1. H interstitial near Si3N4 on both polar faces of Al0.25Ga0.75N, 5.8 Å into the Al0.25Ga0.75N from interface 2, the N face, (000-1), of Al0.25Ga0.75N against Si3N4, bonded to 1 N at charge +1, bonded to 3 Al at charge -1: HISS (remark: one site in one model; its depth differs with its charge; the same calculation in HSE06 missed its lab check) +1/-1 CTL relative to the Al0.25Ga0.75N VBM 3.75 eV